Calculated properties

ordered Cs$_{0.5}$Li$_{1.5}$Te [P4/nmm, #129] / G0W0 with spin-orbit coupling / calculated bandgap energy 3.74 eV
lithium thallium oxide (LiTlO) [R$\bar{3}$m, #166] / DFT-HSE06 / calculated bandgap energy 1.94 eV
potassium chromium oxide (KCr$_{3}$O$_{8}$) [P$\bar{3}$m1, #164] / DFT-r2SCAN / calculated bandgap energy 1.45 eV
ordered Cs$_{0.5}$Rb$_{1.5}$Se [P$\bar{4}$m2, #115] / DFT-HSE06 / calculated bandgap energy 2.55 eV
sodium titanium oxide (Na$_{2}$TiO$_{3}$) [C2/c, #15] / GW (G0W0@r²SCAN) / calculated bandgap energy 5.59 eV
potassium nickel chromium fluoride (KNiCrF$_{6}$) [Imma, #74] / r²SCAN+U+rVV10 / calculated bandgap energy 3.33 eV
HfBr$_{2}$F [C2/m, #12] / DFT-HSE06 / calculated bandgap energy 1.62 eV
cesium gold chloride (Cs$_{4}$AuCl$_{3}$) [Pm$\bar{3}$m, #221] / DFT-r2SCAN / calculated bandgap energy 3.35 eV
thallium hafnium fluoride (Tl$_{2}$HfF$_{6}$) [Amm2, #38] / DFT-HSE06 / calculated bandgap energy 5.25 eV
MgP$_{2}$O$_{5}$F$_{2}$ [Fdd2, #43] / DFT-PBE / calculated bandgap energy 5.77 eV
thallium technetium fluoride (Tl$_{2}$TcF$_{6}$) [P$\bar{3}$m1, #164] / r²SCAN+rVV10 / calculated bandgap energy 2.73 eV
LiMn$_{2}$(PO$_{4}$)$_{2}$ [P1, #1] / DFT-r2SCAN / calculated bandgap energy 0.00 eV
lithium thallium phosphide (Li$_{3}$TlP$_{2}$) [I$\bar{4}$2d, #122] / DFT-r2SCAN / calculated bandgap energy 1.03 eV
Sr$_{2}$CoO$_{3}$Cl [P2$_{1}$/m, #11] / r²SCAN+U+rVV10 / calculated bandgap energy 1.44 eV
Zr$_{5}$AsP [Cc, #9] / DFT-r2SCAN / calculated bandgap energy 0.00 eV
InAlN2 [I-42d] / DD-r²SCANH with spin-orbit coupling / calculated bandgap energy 3.04 eV [lab value: Al0.5In0.5N (alloy, wurtzite, P63mc): optical gap = 2.56 eV (film, sputtered on sapphire, degenerate n-type 10^20-10^21 cm-3, Burstein-Moss shifted)]